Simulation summary

Compound, System, Method, Remark, C_Q (e²qQ/h) of ¹⁷O [MHz]
amorphous In-Ga-O with In:Ga = 3:1, "O atom (bonded to 2 In and 1 Ga; 2.65 Å from the defect) at an O vacancy holding one H (charge +1; as H on metal; the missing O was bonded to 3 In and 1 Ga; nearest metals Ga at 2.0 Å, In at 2.1 Å, In at 2.2 Å, In at 2.4 Å and In at 3.6 Å)", LAK on r2SCAN geometries, such values missed their lab check; a learned potential made the glass, 4.85